DFT results

formula  space group  system  theory  remark  result
ordered In0.8Ga0.2P0.2As0.8  Cm  Sb incorporated on the As sublattice (site 4 of 4), x_Sb = 12.5%  PBEsol+D3(BJ)  doubtful: the k-points may have missed a band edge, or a crossing of bands  calculated E_LUMO − E_HOMO 0.072 eV
CdPSbSn  Cc  Ag incorporated on the Cd sublattice, x_Ag = 10%  DFT (PBEsol)  -  calculated E_LUMO − E_HOMO 0.000 eV
BaSi2  Pnma  Cd substituting for Si (site 1 of 3), 1 in 16  DFT-LDA  -  calculated E_LUMO − E_HOMO 0.169 eV
In2Ga2Al3P7  R3m  neutral P vacancy (site 4 of 7), 42-atom cell  TM  -  calculated E_LUMO − E_HOMO 0.000 eV
ilmenite-type LiNbO3  R-3  Ba incorporated on the Nb sublattice, 1 of 8 replaced  HSE06 hybrid DFT  -  calculated E_LUMO − E_HOMO 2.693 eV; total spin moment ms of the cell 3 Bohr magnetons; highest spin magnetic moment among all atomic sites 0.568 Bohr magnetons
As3BiGa4  Amm2  Ge incorporated on the As sublattice (site 1 of 2), x_Ge = 8.33%  r2SCAN meta-GGA  -  calculated E_LUMO − E_HOMO 0.000 eV
Cl6InRb2Sc  R-3  neutral H interstitial, 30-atom supercell  AM05  -  calculated E_LUMO − E_HOMO 0.829 eV
ordered W0.25Mo0.75SSe  Imm2  As incorporated on the S sublattice (next to 2 Mo and 1 W), x_As = 12.5%  HSE06 hybrid DFT  -  calculated E_LUMO − E_HOMO 0.000 eV